DFT results

## Ga4SbAs3 (space group Cm)
optPBE-vdW results
formation energy referenced to the P63mc phases of GaAs and GaSb: 24.20 meV atom⁻¹